Calculated properties

formula	case	functional	result
gaseous Sc(NH2)	name: amidoscandium	ωB97M-V//ωB97X-D3(BJ)	Sc 3d share of the extra electron's orbital in the relaxed anion 66 %; Sc 4s share of the extra electron's orbital in the relaxed anion 11 %; share of the extra electron's orbital in the relaxed anion that lies outside the free atoms' occupied shells 23 %; root-mean-square radius of the extra electron's orbital in the relaxed anion 1.6 Å
gaseous ScCl3(PH3)	name: trichloro(phosphine)scandium	ωB97M-V//ωB97X-D3(BJ)	Sc 3d share of the extra electron's orbital in the relaxed anion 55 %; Sc 4s share of the extra electron's orbital in the relaxed anion 12 %; H 1s share of the extra electron's orbital in the relaxed anion 5 %; share of the extra electron's orbital in the relaxed anion that lies outside the free atoms' occupied shells 22 %; root-mean-square radius of the extra electron's orbital in the relaxed anion 1.7 Å